* Pu₂Cl₃F₂ [No. 12]: DFT-r2SCAN effective density of valence states at 300 K 1.9e+21 per cm³, distance to the next valence band of its spin 0.27 eV